DFT results

* a-HfO$_{2}$ with a surface OH coverage of 6.7 per nm², reaction O-H* + HfCp2Me2 → O-Hf(C5H5)2Me* + CH4 (HfCp2Me2 = bis(cyclopentadienyl)dimethylhafnium) at a full inhibitor layer of trimethoxy(propyl)silane (bound by Si(nPr)(OMe)3 + H* → SiC5H13O2* + CH4O; 2.5 per nm²), less one molecule per cell,, 1.19 nm² supercell, gas pressure 10 Pa: transition-state theory on rev-vdW-DF2//r2SCAN+rVV10 (remark: not checked against measurements; one patch of a glass that a learned potential made; with estimated vibrations) Arrhenius activation energy of the surface reaction starting from the adsorbed state at 250 °C 1.41 eV, log10 of the surface reaction rate constant relative to the adsorbed state, k in s⁻¹, T = 250 °C -2.1, log10 of the back-reaction rate constant in s⁻¹ at 250 °C -8.1, log10 γ (γ = reaction probability per collision) at 250 °C -12.2
* bare Ru(0001) slab, reaction [C2H3O2]* + Ru(chd)(CO)3 → [C2H3O2]Ru(chd)(CO)2* + CO (Ru(chd)(CO)3 = tricarbonyl(1,3-cyclohexadiene)ruthenium) at a full inhibitor layer of acetic acid (bound by AcOH → C2H3O2* + ½ H2; 7.6 per nm²), 1.57 nm² supercell, gas pressure 10 Pa: transition-state theory on optB88-vdW//r2SCAN+rVV10 (remark: not checked against measurements; an unconfirmed saddle; with estimated vibrations) Arrhenius activation energy of the surface reaction starting from the adsorbed state at 250 °C 2.20 eV, log10 of the surface reaction rate constant relative to the adsorbed state, k in s⁻¹, T = 250 °C -10.9, log10 of the back-reaction rate constant in s⁻¹ at 250 °C 7.0, log10 γ (γ = reaction probability per collision) at 250 °C -24.4
* a-SiO$_{2}$ with a surface OH coverage of 4.1 per nm², reaction C3H9Si* + NH3 → C3H11NSi + H* at a full inhibitor layer of (dimethylamino)trimethylsilane (bound by SiMe3(NMe2) + H* → SiC3H9* + C2H7N; 2.8 per nm²), 1.45 nm² supercell, gas pressure 10 Pa: transition-state theory on r2SCAN+rVV10 (remark: this method missed its lab check on layers' densities and losses; one patch of a glass that a learned potential made; the slab has a lower form) Arrhenius activation energy of the surface reaction starting from the adsorbed state at 250 °C 1.25 eV, log₁₀ of the Arrhenius prefactor for the surface reaction starting from the adsorbed state, in s⁻¹, at 250 °C 10.5, log10 of the surface reaction rate constant relative to the adsorbed state, k in s⁻¹, T = 250 °C -1.5, log10 of the back-reaction rate constant in s⁻¹ at 250 °C 4.1, Arrhenius activation energy of the gaseous product's desorption step, 250 °C 0.74 eV, base-10 logarithm of the Arrhenius A factor for release of the gaseous product from the surface, in s⁻¹, at 250 °C 18.2
* β-Si3N4(0001) with 6.0 OH and 6.0 NH per nm², carrying the product of O-H* + MoO2(acac)2 → O-MoO2(acac)* + Hacac, reaction MoO2(acac)* + H2 → MoHO2* + Hacac, 1.50 nm² cell, gas at 10 Pa: transition-state theory on rev-vdW-DF2//r2SCAN+rVV10 (remark: not checked against measurements; the slab has a lower form) Arrhenius activation energy of the surface reaction starting from the adsorbed state at 250 °C 1.22 eV, log10 of the surface reaction rate constant relative to the adsorbed state, k in s⁻¹, T = 250 °C -2.1, log10 of the back-reaction rate constant in s⁻¹ at 250 °C 10.9, Arrhenius activation energy of the gaseous product's desorption step, 250 °C 0.68 eV, log10 of the rate coefficient for desorption of the gaseous product in s⁻¹ at 250 °C 11.6, log10 γ (γ = reaction probability per collision) at 250 °C -14.8
* bare W(110) slab, reaction Hf(NMe2)4 → C8H23HfN4* + H* (by C-H scission; Hf(NMe2)4 = tetrakis(dimethylamido)hafnium) at a full inhibitor layer of acetic acid (bound by AcOH → C2H3O2* + ½ H2; 7.4 per nm²), less one molecule per cell,, 1.48 nm² supercell, gas pressure 10 Pa: transition-state theory on r2SCAN+rVV10 (remark: not checked against measurements; with estimated vibrations) Arrhenius activation energy of the surface reaction starting from the adsorbed state at 250 °C 2.00 eV, log₁₀ of the Arrhenius prefactor for the surface reaction starting from the adsorbed state, in s⁻¹, at 250 °C 8.5, log10 of the surface reaction rate constant relative to the adsorbed state, k in s⁻¹, T = 250 °C -10.7, log10 γ (γ = reaction probability per collision) at 250 °C -25.8
* a-Al$_{2}$O$_{3}$ with a surface OH coverage of 7.2 per nm², reaction Mo(MeCp)(CO)2(NO) → Mo(MeCp)(CO)(NO)* + CO (Mo(MeCp)(CO)2(NO) = dicarbonyl(methylcyclopentadienyl)(nitrosyl)molybdenum) at a full inhibitor layer of (dimethylamino)trimethylsilane (bound by SiMe3(NMe2) + H* → SiC3H9* + C2H7N; 2.7 per nm²), less one molecule per cell,, 1.11 nm² supercell, gas pressure 10 Pa: transition-state theory on ωB97M-V//r2SCAN+rVV10 (remark: not checked against measurements; from a constrained structure, not a true saddle; one patch of a glass that a learned potential made; the slab has a lower form; the true top may be higher; with estimated vibrations) Arrhenius activation energy of the surface reaction starting from the adsorbed state at 250 °C 0.78 eV, log10 of the surface reaction rate constant relative to the adsorbed state, k in s⁻¹, T = 250 °C 5.6, log10 of the back-reaction rate constant in s⁻¹ at 250 °C 2.9, log10 γ (γ = reaction probability per collision) at 250 °C -4.2
* clean TiN(100) surface, reaction MoCl5 → MoCl4* + Cl* at a full inhibitor layer of bis(dimethylamino)dimethylsilane (bound by SiMe2(NMe2)2 → SiC4H12N* + C2H6N*; 1.1 per nm²), less one molecule per cell,, 1.78 nm² supercell, gas pressure 10 Pa: transition-state theory on optB88-vdW//r2SCAN+rVV10 (remark: not checked against measurements; with estimated vibrations) Arrhenius activation energy of the surface reaction starting from the adsorbed state at 400 °C 0.81 eV, log10 of the surface reaction rate constant relative to the adsorbed state, k in s⁻¹, T = 400 °C 7.2, log10 of the back-reaction rate constant in s⁻¹ at 400 °C 4.7, log10 of the forward rate per site in s⁻¹ at 400 °C, ignoring the reverse reaction 4.1